Calculated properties

compound  space group  case  functional  remark  result
gaseous Te(CF3)2  -  name: bis(trifluoromethyl)tellurium  binary-encounter-Bethe (BEB) theory on G0W0 levels//ωB97X-D3(BJ)  not checked against measurements  electron energy at the peak of the ionization cross section 100 eV
otherwise H-covered GaN(0001)  -  reaction GeH4(g) + NH2* → NH(GeH3)* + H2(g) (exchange with a surface group; the two bonds swap partners) at a surface Ga atom, H on three top atoms in four, a neighbouring Ga bears H, 1.05 nm² cell  transition-state theory on r2SCAN+rVV10  not checked against measurements; the surface rearranged as it relaxed  log10 of the rate of crossing the barrier in s⁻¹ (from the gas at 1 Torr, per free site, 700 °C) 2.7; log10 of the rate of crossing the barrier in s⁻¹ (from the gas at 1 Torr, per free site, 900 °C) 2.7; log10 of the rate of crossing the barrier in s⁻¹ (from the gas at 1 Torr, per free site, 1100 °C) 2.8; log10 of the rate constant of crossing the barrier in s⁻¹ (from an intermediate, 700 °C) 6.3; log10 of the rate constant of crossing the barrier in s⁻¹ (from an intermediate, 900 °C) 7.4; log10 of the rate constant of crossing the barrier in s⁻¹ (from an intermediate, 1100 °C) 8.2
HfN  Fm-3m, cubic  free-standing [110] nanowire (d = 0.43 nm), wire stoichiometry Hf₂N₂, 4 atoms in the 1D unit cell  r²SCAN  magnetic here, unlike the bulk, perhaps spuriously  mean change in bond length on relaxing from the ideal cut -10.6 %; largest distance between nuclei across the wire 2.5 Å
amorphous indium gallium zinc oxide with an atomic ratio of In:Ga:Zn = 10:1:1  -  In atom (neighbours O at 2.15, 2.17, 2.22 and 2.43 Å; H at 1.73 Å; nearest metal Ga at 3.17 Å; 1.73 Å from the defect) at an O vacancy holding two H (charge 0; as two H on metals; the missing O was bonded to 3 In and 1 Ga; nearest metals Ga at 1.8 Å, In at 2.3 Å, In at 2.4 Å, In at 2.5 Å and In at 3.6 Å)  r2SCAN ΔSCF  not checked against measurements; a learned potential made the glass; includes a lasting rearrangement of the glass  core-level In 3d binding-energy shift (relative to its element's mean in the defect-free film) 0.39 eV
PH₃ adsorbed at bare 4H-SiC (11-20)  -  molecular adsorption, coverage 0.93 nm⁻²  r2SCAN+rVV10  this method missed its lab check; at best metastable, as a reacted form is lower in r2SCAN+rVV10  adsorption energy (negative if bound) -1.40 eV
amorphous indium gallium zinc oxide with an atomic ratio of In:Ga:Zn = 1:4:1  -  Ga atom (bonded to 5 O; 2.38 Å from the defect) (the lower in coupling of 2 such) at interstitial H (charge +1; as a hydroxyl; nearest metals Ga at 2.4 Å, Ga at 2.4 Å, Zn at 2.4 Å, Ga at 2.8 Å and Zn at 3.1 Å)  LAK on r2SCAN geometries  such values missed their lab check; a learned potential made the glass  quadrupole coupling C_Q of ⁷¹Ga -8.6 MHz
InGaZnO₄ in the amorphous state  -  O atom (bonded to 2 In, 1 Ga and 1 Zn; 2.50 Å from the defect) at an O vacancy (charge +2; the missing O was bonded to 1 In, 1 Ga and 2 Zn; nearest metals Zn at 2.2 Å, Zn at 2.4 Å, Ga at 2.5 Å, In at 2.6 Å and Ga at 3.5 Å)  LAK on r2SCAN geometries  such values missed their lab check; a learned potential made the glass  quadrupole coupling C_Q of ¹⁷O 3.34 MHz
reaction Ru(C2H5)Cp(CO)2* + H* → Ru(C2H5)(CO)2* + CpH* on Ru(10-15) precovered with 11.8 H per nm²  -  in-plane cell area 1.69 nm²  rev-vdW-DF2  this method missed its lab check on clean surfaces' barriers; only an estimate, as no saddle converged; it binds differently on the clean surface; the clean surface's cell may differ in width; the clean surface's value is doubtful  energy of the transition state less that on the clean surface, both relative to the gas 2.70 eV
the gas-phase dissociative ionization e⁻ + WCl5(NiPr2) → WCl5 + NiPr2⁺ (rearranged) + 2 e⁻  -  -  r2SCAN-D4//ωB97X-D3(BJ)  not checked against measurements  thermochemical threshold energy at 0 K 6.66 eV
bixbyite In₂O₃  -  substitutional bromine impurity at the oxygen site (Br_O), net magnetization 1 μB (q = +2), 0 μB (q = +1)  HSE  -  mass-weighted displacement ΔQ between the charge states (+2/+1) 4.63 amu^½ Å; largest displacement of an atom between the charge states (+2/+1) 0.30 Å
6L WSe₂ with AbA/CaC/BcB/CaC/AbA/BcB stacking  -  stacking written from the bottom layer up, anion sites capitalized  optB86b-vdW  not checked against measurements; sensitive to the choice of valence shells  interlayer binding energy (per interface) 24.85 meV/Å²
amorphous indium gallium zinc oxide with an atomic ratio of In:Ga:Zn = 1:3:2  -  Ga atom (bonded to 4 O; 3.36 Å from the defect) at an O vacancy holding one H (charge -1; as H on metal; the missing O was bonded to 2 Ga and 1 Zn; nearest metals Ga at 1.5 Å, Ga at 1.6 Å, Zn at 2.0 Å, Ga at 3.5 Å and Zn at 3.5 Å)  HSE06 on r2SCAN geometries  such values missed their lab check; a learned potential made the glass; metals trap two of the electrons, and in HSE06 such forms are almost never as stable as charge +1  quadrupole coupling C_Q of ⁷¹Ga -21.6 MHz
AlAs:Te (F-43m, N_Te = 6.8×10²⁰ cm⁻³, 3.12% of As sites)  -  periodic dopants in the neutral charge state, lattice vectors of the r2SCAN-relaxed undoped host, spin-orbit effects omitted  TASK on r2SCAN geometries  the same calculation in HSE06 missed its lab check  calculated change in the band gap on doping (between the host-like band edges) -0.041 eV
diffusion of the interstitial C in bulk θ-CuAl2  -  -  RPBE  the same calculation in r2SCAN missed its lab check  migration barrier 0.77 eV
W  Im-3m  randomly placed As atoms on W sites, 3.0 per 100 lattice sites, atoms at rest, averaged over directions  r2SCAN + Kubo-Greenwood on PBEsol geometries  spin-orbit coupling, which is left out, would probably raise it  residual resistivity 33.1 μΩ cm; residual resistivity per defect concentration 11 μΩ cm per % of sites
A-La₂O₃  -  substitutional copper impurity at the lanthanum site (Cu_La), charge +2, spin 1, about C1 symmetry, nucleus: Cu with 4 O at 1.84 to 1.88 Å and 2 La at 3.21 to 3.22 Å, part of the defect, 3.66 Å from the atom with the most spin  HSE  transition-metal guests' couplings missed their lab check; a lower, rearranged state exists  isotropic ⁶³Cu hyperfine coupling a -0.64 MHz; axial ⁶³Cu hyperfine coupling b (A∥ = a + 2b) 0.77 MHz
aqueous-phase oxidation of the silicon–germanium bond in Si(OH)₃-GeH₃ (a model cluster for SiGe) using H₂O₂ as the oxidant along with HF  -  stepwise oxidation mechanism, with 3 additional explicit waters, etchant as a preformed complex at 1 M  B3LYP-D4/C-PCM  this method missed its lab check; ωB97M-V's barriers for Ge and SiGe are far above those from measured etch rates  Gibbs energy rise at 25 °C (between the two points that set ωB97M-V's barrier) 78.0 kJ/mol
an O vacancy with added S near the interface of amorphous SiO2 on amorphous InGaZnO4  -  6.4 Å into the amorphous InGaZnO4 from interface 1  HSE  one site in one model; the passivant doesn't stay bonded at the defect  net spin moment (charge state +6) 0.00 μB; length of the S atom's shortest bond, to O (charge state +6) 1.525 Å; intrinsic atomic orbital (IAO) charge of the S atom (charge state +6) 1.74 e
atomic N adsorbed on bare Ge(111), with adatoms and rest atoms (2×2)  -  adsorbate density 0.60 nm^-2  RPBE-D3//r2SCAN+rVV10  the same calculation in r2SCAN+rVV10 missed its lab check; a bond of the surface opens  adsorption energy (negative if bound) -3.84 eV; adsorption energy (against half a free N2 molecule) 1.22 eV
surface reaction Al(CH₃)F₂_ads → AlF₂_ads + CH₃_ads at the Al/Ru-terminated (110) surface of RuAl  -  -  r2SCAN+rVV10//rev-vdW-DF2  the same calculation in rev-vdW-DF2 missed its lab check; the slab's lower magnetic state isn't used  activation barrier from the adsorbed reactant 0.02 eV; energy of the transition state relative to the gas-phase reactant -1.98 eV
amorphous In-Ga-Zn oxide (In:Ga:Zn = 5:1:6)  -  O atom (of a hydroxyl; neighbours In at 2.12 Å (which has 5 O), In at 2.14 Å (5 O), In at 2.63 Å (6 O); H at 0.991 Å; 0.99 Å from the defect) at interstitial H (charge +1; as a hydroxyl; nearest metals Ga at 2.6 Å, In at 2.7 Å, In at 2.8 Å, In at 2.9 Å and Zn at 3.3 Å)  r2SCAN ΔSCF  a learned potential made the glass; without the cell's charged background, about 0.2 eV higher per unit of positive charge  core-level O 1s binding-energy shift (relative to its element's mean in the defect-free film) 1.80 eV
amorphous SiO₂ with 4.1 OH/nm²  -  gain peak (mostly the O-H stretch of hydrogen-bonded OH bonded to Si; the higher in wavenumber of 2 such) in the infrared difference spectrum (after less before, reacting groups only, field normal to the surface, 20 cm-1 line width) of the step O-H* + O-Hf(OH)3* → (O)2Hf(OH)2* + H2O (earlier: HfCl4 binds at O-H and loses Cl as HCl, then H2O replaces the grafted group's Cl with OH, releasing HCl (three times)), in-plane cell area of 1.5 nm²  r2SCAN+rVV10  such values missed their lab check in r2SCAN+rVV10; one small patch, and a learned potential made the glass; the product may have lower forms  harmonic wavenumber 3422 cm-1
Co(0001)/w-Al₀.₆₇Sc₀.₃₃N(0001)/Co(0001) junction in short circuit  -  hcp cobalt contacts strained to fit a film 8 cation layers thick, ordered alloy with the less common cation in zigzag chains, sharp interfaces, single polarization domain  r2SCAN+rVV10  not checked against measurements; an electrode reconstructed  out-of-plane zero-field polarization of the structure in the film's middle (counted from the layered hexagonal structure) 107.3 μC/cm²; electric displacement field in the film's middle 107.6 μC/cm²; out-of-plane strain in the film's middle (relative to the bulk at the same in-plane lattice) 0.3 %
ordered Hf₀.₅Zr₀.₅O₂  Pc, monoclinic  hydrogen–vacancy complex (Hᵢ–V_O), O site, 2 Hf + 1 Zr neighbours at a mean 2.11 Å, net moment 1 μB at charge +2 and 0 μB at charge +1, metastable form at charge +1  HSE  one charge is never the lowest (negative U); the pair isn't bound at some charges; such energies were too low in their lab check  vertical emission energy if radiative (electron capture at charge +2) 0.66 eV; vertical photoionization energy (electron release from charge +1) 2.49 eV
asymmetric 48.9° grain boundary (1 -4 0)/(-10 -2 7) (Σ51) in fluorite PtAl2  -  -  RPBE  not checked against measurements  grain boundary energy 0.86 J/m²
free-standing (-111) slab of monoclinic (P21/c) ZrO₂ with 6 cation layers  -  with 2 H2O taken up on each face, doped with 1 Al for Zr and 1 interstitial H per 44 Å² cell, dopants in the middle layers  one-shot HSE06 on r2SCAN+rVV10 orbitals and geometries  not checked against measurements  solution energy (taking up corundum and H2O and giving off monoclinic ZrO2) 1.200 eV per Al
Ru at the Σ5 symmetric tilt grain boundary on the (210) plane with [001] tilt axis in fcc Ir  -  solute swapped for an Ir atom 2.8 Å from the plane of the boundary, one per 0.83 nm² of boundary area  r²SCAN  this method missed its lab check  segregation energy from a substitutional site in bulk Ir (negative if bound) -0.01 eV
amorphous In-Zn oxide (In:Zn = 1:2)  -  Zn atom (bonded to 4 O; 2.35 Å from the defect) at interstitial H (charge -1; as a hydroxyl; nearest metals Zn at 2.2 Å, Zn at 2.4 Å, Zn at 2.5 Å, In at 2.7 Å and In at 2.7 Å)  LAK on r2SCAN geometries  such values missed their lab check; a learned potential made the glass; metals trap two of the electrons, and in HSE06 such forms are almost never as stable as charge +1; includes a lasting rearrangement of the glass  quadrupole coupling C_Q of ⁶⁷Zn -10.3 MHz
PH* → H* + P* on tetragonal MoSi₂(110) (Mo/Si-terminated)  -  -  rev-vdW-DF2  the saddle is mainly another motion than the bond's breaking  P-H distance in the transition state (breaking bond) 1.45 Å; magnitude of the transition state's imaginary frequency (rigid slab) 372 cm-1; net Bader charge on the adsorbate in the transition state -0.98 e; zero-point correction to the forward barrier -0.03 eV
Si₃₂P₄O₇₄ model of phosphosilicate glass with one phosphorus atom per eight silicon atoms  -  reaction P=O + H2 → P(H)-OH of one molecule with one P=O bond, at one 1.45 Å P=O bond of the attacked PO4 unit, selected for low transition-state energy, the doubly bonded O bound to 1 P  rev-vdW-DF2 on r2SCAN+rVV10 geometries  not checked against measurements; the glass is a bond-switching model  energy of the molecule beside the bond before it reacts (relative to the free gas and the empty glass) 0.22 eV
gaseous RhF(OH)  -  name: fluoro(hydroxo)rhodium  G0W0@ωB97X-D3(BJ)//ωB97X-D3(BJ)  not checked against measurements  binding energy of occupied level 13 (counted from the highest, with levels of like energy grouped) 17.5 eV; binding energy of occupied level 14 (counted from the highest, with levels of like energy grouped) 18.1 eV; binding energy of occupied level 15 (counted from the highest, with levels of like energy grouped) 30.4 eV; binding energy of occupied level 16 (counted from the highest, with levels of like energy grouped) 31.2 eV; binding energy of occupied level 17 (counted from the highest, with levels of like energy grouped) 34.9 eV
single Nb adatom on the Fe(100) surface  -  -  transition-state theory on RPBE  the same calculation in r2SCAN+rVV10 missed its lab check on barriers; functionals disagree on its spin  rate per path of hopping in the easiest direction (25 °C) 2.2e+06 s⁻¹; rate per path of hopping in the easiest direction (100 °C) 3.4e+07 s⁻¹; rate per path of hopping in the easiest direction (250 °C) 7.4e+08 s⁻¹; rate per path of hopping in the easiest direction (400 °C) 4.1e+09 s⁻¹